Calculated properties

[r²SCAN + T-matrix and Boltzmann transport] 3C-carborundum, Fe dopant on a Si site, 1 × 10^20 defects per cm^3, each with charge -1 and 5 unpaired electrons, no phonon scattering by free carriers (remark: this method missed its lab check on dopants that give free carriers; leaves out scattering by the defect's spin or reorientation): mean phonon-defect scattering rate at 2 THz (mass perturbation only) = 0.070 ns⁻¹, mean phonon-defect scattering rate at 3 THz (mass perturbation only) = 0.42 ns⁻¹, mean phonon-defect scattering rate at 4 THz (mass perturbation only) = 1.7 ns⁻¹, mean phonon-defect scattering rate at 6 THz (mass perturbation only) = 21 ns⁻¹, mean phonon-defect scattering rate at 8 THz (mass perturbation only) = 100 ns⁻¹, mean phonon-defect scattering rate at 12 THz (mass perturbation only) = 41 ns⁻¹
[transition-state theory on HSE06-D3(BJ)//r²SCAN+rVV10] wurtzite CoO(0001) with 5.7 bridging OH per nm² (a model of cobalt's native oxide), reaction O-H* + Ru(EtCp)2 → O-Ru(EtCp)* + EtCpH (Ru(EtCp)2 = bis(ethylcyclopentadienyl)ruthenium) at a full inhibitor layer of acetylacetone (enol) (bound by Hacac + OH* → C5H7O2* + H2O; 2.8 per nm²), less one molecule per cell,, 1.40 nm² cell, gas at 10 Pa (remark: not checked against measurements; an unconfirmed saddle; other bonds change too; with estimated vibrations): log10 of the site-normalised net rate (s⁻¹) at 150 °C, parallel reactions not considered = -30.7, log10 of the site-normalised net rate (s⁻¹) at 250 °C, parallel reactions not considered = -25.0, log10 of the site-normalised net rate (s⁻¹) at 350 °C, parallel reactions not considered = -21.2